Simulation summary

We ran r2SCAN meta-GGA on intermetallic Ca2AgAu5Ga4 (Immm, #71) and found that its mean distance from Au to its 8 nearest neighbours is 2.809 Å.
We ran r2SCAN meta-GGA on In3Cu3AuAg2Y3 (Imm2, #44) and found that its mean distance from Au to its 8 nearest neighbours is 2.933 Å.